Calculated properties

We ran B2GP-PLYP-D3(BJ)//ωB97X-D3(BJ) on gaseous In(NMe2) (name: (dimethylamido)indium) (remark: not checked against measurements; more diffuse functions might bind the anion more) and found that its electron affinity (adiabatic) is 0.09 eV and its vertical photodetachment energy of the anion is 0.09 eV.
We ran B2GP-PLYP-D3(BJ)//ωB97X-D3(BJ) on gaseous AlCl(NH2)2 (name: diamidochloroaluminium) (remark: not checked against measurements; the ion is at best metastable) and found that its electron affinity (adiabatic) is -0.06 eV and its vertical photodetachment energy of the anion is 1.23 eV.
We ran ωB97M-V//ωB97X-D3(BJ) on gaseous HfF(NMe2)3 (name: tris(dimethylamido)fluorohafnium) (remark: not checked against measurements; the ion is at best metastable) and found that its electron affinity (adiabatic) is -0.59 eV and its vertical photodetachment energy of the anion is 0.67 eV.
When gaseous PhOMe (name: anisole) is calculated with r2SCAN-D4//ωB97X-D3(BJ) (remark: not checked against measurements; the ion is at best metastable), the adiabatic electron affinity (anion is a weakly bound complex of fragments) is -0.13 eV and the E(neutral) − E(anion) at the optimised anion geometry (weakly bound fragments) is 2.37 eV.
We ran B2GP-PLYP-D3(BJ)//ωB97X-D3(BJ) on gaseous ZrHCl2 (name: dichlorohydridozirconium) (remark: not checked against measurements; a ground state's spin is unsure) and found that its electron affinity (adiabatic) is 1.22 eV and its vertical photodetachment energy of the anion is 1.39 eV.
When gaseous CoCp (name: (cyclopentadienyl)cobalt) is calculated with B2GP-PLYP-D3(BJ)//ωB97X-D3(BJ) (remark: not checked against measurements; a structure keeps a stray imaginary mode), the electron affinity (adiabatic) is 0.78 eV and the vertical photodetachment energy of the anion is 0.79 eV.
We ran B2GP-PLYP-D3(BJ)//ωB97X-D3(BJ) on gaseous Hf(MeCp)2(OMe) (name: methoxobis(methylcyclopentadienyl)hafnium) (remark: not checked against measurements; more diffuse functions might bind the anion more) and found that its electron affinity (adiabatic) is 0.14 eV and its vertical photodetachment energy of the anion is 0.27 eV.
We ran CCSD(T)//ωB97X-D3(BJ) on gaseous TiCl(OMe)2 (name: chlorodimethoxotitanium) (remark: not checked against measurements; a ground state's spin is unsure) and found that its electron affinity (adiabatic) is 0.44 eV and its vertical photodetachment energy of the anion is 0.95 eV.
We ran ωB97M-V//ωB97X-D3(BJ) on gaseous CH3C(CH2)CO2 (remark: not checked against measurements) and found that its electron affinity (adiabatic) is 3.41 eV.
When gaseous Se(OtBu) (name: (tert-butoxo)selenium) is calculated with ωB97M-V//ωB97X-D3(BJ) (remark: not checked against measurements), the electron affinity (adiabatic) is 1.77 eV.
When gaseous AlMe2(OMe) (name: methoxodimethylaluminium) is calculated with r2SCAN-D4//ωB97X-D3(BJ) (remark: not checked against measurements; the ion is at best metastable), the electron affinity (adiabatic) is 0.06 eV and the vertical photodetachment energy of the anion is 0.81 eV.
We ran ωB97M-V//ωB97X-D3(BJ) on gaseous NiCpF (name: (cyclopentadienyl)fluoronickel) (remark: not checked against measurements; the double hybrid and the other functionals disagree) and found that its electron affinity (adiabatic) is 1.23 eV.